rutile MnF2 (P42/mnm) by PBE => enthalpy of formation -2.33 eV per atom; vs measured: formation enthalpy -190 kcal/mol (298 K)